Within RPBE, an individual Ga atom on the (100) surface of Fe (remark: the same calculation in r2SCAN+rVV10 missed its lab check on barriers) is found to have a hopping barrier along the easiest diffusion direction of 0.658 eV and a barrier for replacement of a surface-layer atom by the adatom (exchange process) of 0.659 eV.
Within RPBE, a single Zr adatom on Ti(0001) (remark: the same calculation in r2SCAN+rVV10 missed its lab check on barriers) is found to have a hopping barrier along the easiest diffusion direction of 0.085 eV.